DFT results

| compound | case | functional | remark | effective coordination number (ECN) of Sr | mean bond length around Sr [Å] | effective coordination number (ECN) of Hf | mean bond length around Hf [Å] | effective coordination number (ECN) of Mo | mean bond length around Mo [Å] |
|---|---|---|---|---|---|---|---|---|---|
| tetragonal (P42/nmc) HfO2 with Sr on 3.12% of the cation sites and Mo on 3.12% of the cation sites | stress-free, one quasi-random Hf30SrMoO64 cell | r2SCAN+rVV10 | the tetragonal cell is distorted, and is tetragonal only on average | 7.8 | 2.428 | 6.5 | 2.131 | 4.0 | 1.799 |